Computed values

r2SCAN+rVV10 gives FrEuMnSe3 [Cmcm] a magnetic moment per atom of 1.83 μB per atom.
DFT (r2SCAN) gives MgTiNi14 [P4/mmm] a magnetic moment per atom of 0.49 μB per atom.
DFT (r2SCAN) predicts that MnIrP [Pnma] has a magnetic moment per atom of 1.18 μB per atom.
r2SCAN+U predicts that Ba3CuFe2O9 [C2/m] has a magnetic moment per atom of 0.53 μB per atom.
r2SCAN+rVV10 gives RbLiNbCl6 [P-31c] a magnetic moment per atom of 0.11 μB per atom.
DFT (r2SCAN) gives Sc2FeAlC [P4/mmm] a magnetic moment per atom of 0.00 μB per atom.
DFT (r2SCAN) predicts that MnCu5Zn6 [Immm] has a magnetic moment per atom of 0.33 μB per atom.
r2SCAN+U gives LiZnVF6 [P321] a magnetic moment per atom of 0.22 μB per atom.
DFT (r2SCAN) gives Na2CuRhO4 [P2/m] a magnetic moment per atom of 0.25 μB per atom.
DFT (r2SCAN) gives Sc5Bi3N [P63/mcm] a magnetic moment per atom of 0.00 μB per atom.
r2SCAN+U predicts that Mn2NbV3O12 [P1] has a magnetic moment per atom of 0.00 μB per atom.
r2SCAN+U predicts that BiCo(PO4)2 [P-3m1] has a magnetic moment per atom of 0.00 μB per atom.
r2SCAN+rVV10 gives ordered RuBr1.5Cl1.5 [Pm] a magnetic moment per atom of 0.09 μB per atom.
r2SCAN+U predicts that AgMgNiF6 [C2/c] has a magnetic moment per atom of 0.11 μB per atom.
DFT (r2SCAN) gives WCo5Pt6 [Cmmm] a magnetic moment per atom of 0.25 μB per atom.
r2SCAN+rVV10 predicts that TlNpSnCl6 [P-31c] has a magnetic moment per atom of 0.00 μB per atom.
DFT (r2SCAN) predicts that Y3Co2Zn4 [C2/m] has a magnetic moment per atom of 0.00 μB per atom.
DFT (r2SCAN) predicts that AgNp4O12 [P-1] has a magnetic moment per atom of 0.06 μB per atom.
DFT (r2SCAN) predicts that YFeB14 [Imma] has a magnetic moment per atom of 0.00 μB per atom.
DFT (r2SCAN) gives YRh2Sn [Fm-3m] a magnetic moment per atom of 0.19 μB per atom.
r2SCAN+U gives K2UBr2Cl4 [C2/m] a magnetic moment per atom of 0.22 μB per atom.
DFT (r2SCAN) gives TiCoAl [P-62m] a magnetic moment per atom of 0.05 μB per atom.
r2SCAN+rVV10 predicts that Nb5Te8 [P312] has a magnetic moment per atom of 0.03 μB per atom.
DFT (r2SCAN) gives CeUN2H [P4/nmm] a magnetic moment per atom of 0.55 μB per atom.